compound & functional & remark & Rh-C separation at the saddle point for the dissociating bond [Å] & rigid-slab imaginary frequency at the first-order saddle point, given as a positive number [1/cm] & net Bader charge on the adsorbate in the activated complex [e] & zero-point energy correction to the forward activation energy [eV] \\
\hline
the reaction Rh(CH2CHCH2)(CO)2* → Rh(CO)2* + CH2CHCH2* on Rh(211) & rev-vdW-DF2 & an earlier saddle may be higher & 3.31 & 64 & -0.31 & 0.00 \\